Task: estimate the r2SCAN+D3(BJ) result for substitutional tin on the yttrium site (Sn_Y) (site 1 of 2) in C-type Y2O3 (1 in 16).
Answer: calculated largest energy gap near the Fermi level 2.900 eV and calculated energy separation between the highest filled and lowest empty states 0.167 eV
Experiment gives undoped Y2O3 (Ia-3) a band gap of 5.6 eV (approximate value).

Q: What does HSE06 give for BaPdGe2 [R-3m, #166]?
A: The D(E) averaged from about 0.2 eV below to about 0.2 eV above EF is 0.302 states/eV per atom and the mean carrier speed at the Fermi energy is 6.489 10⁵ m/s.

Task: estimate the PBEsol result for a neutral vacancy on the indium sublattice (V_In) in Pd8In2Bi [P4/mmm, #123] (33-atom cell, from the pure elements).
Answer: ΔEf 3.76 eV

Task: estimate the r2SCAN+D3(BJ)-ATM result for Ge substituting for Ga (site 2 of 6) in a sheet of Ga6Te5Se (1 in 18) (remark: doubtful).
Answer: work function φ 4.21 eV

Task: estimate the HSE06 result for the (001) surface of Ti2Rh3 [I4/mmm, #139] (14.9 Å film) (remark: doubtful: it includes the strain energy of another functional's geometry).
Answer: surface energy 1.65 J/m2

Q: What does r²SCAN give for substitutional mercury on the gallium site (Hg_Ga) (site 2 of 3) in Ca2Zn3Ga4Si [C222, #21] (1 in 12) (remark: doubtful)?
A: The substitution energy E_sub is 0.42 eV.

Q: What does LDA give for the (101) surface of ThCr2Si2-type LaCo2P2 [I4/mmm, #139] (10.6 Å film) (remark: doubtful: it includes the strain energy of another functional's geometry)?
A: The surface energy is 1.64 J/m2.

Q: What does HSE06 give for the (100) surface of V2Al3 [P4/m, #83] (9.0 Å film)?
A: The work function φ is 3.84 eV.

Task: estimate the HSE06 result for brownmillerite-type Ca2Al2O5.
Answer: calculated VBM–CBM gap 5.27 eV

Task: estimate the SevenNet-l3i5 (machine-learned potential) result for KRbSe2O8F2 [P1].
Answer: transverse elastic wave velocity in the polycrystal 1.341 km s⁻¹ and Debye characteristic temperature from elastic data 170.6 K

Task: estimate the PBEsol result for Mg3CdHf4Pt6 [Pm, #6] (remark: doubtful: it relaxed to a cell whose proportions differ from the given one's by over 8%).
Answer: enthalpy of formation -0.81 eV per atom

Task: estimate the LDA result for a neutral Br-on-Y antisite in a sheet of YBr3 (32-atom cell, Br-rich) (remark: doubtful: it includes the strain energy of another functional's geometry).
Answer: ΔEf 0.38 eV